DFT results

Formula	Symmetry	System	Theory	Largest long-lived d-shell local moment in the paramagnetic state [Bohr magnetons]	Largest instantaneous d-shell moment m_inst [Bohr magnetons]	Quasiparticle mass enhancement
Ti3CuN2	P63/mmc	on the lattice of Ti3ZnN2	PBEsol+DMFT	0.146	1.511	1.176
PdNi2Al	No. 123	-	PBEsol+DMFT	0.230	1.009	1.856
NiSn	No. 194	-	PBEsol+DMFT	0.042	0.968	1.206
TaTiW	No. 74	at the lattice parameters of ZrTiW	PBEsol+DMFT	0.124	1.600	1.072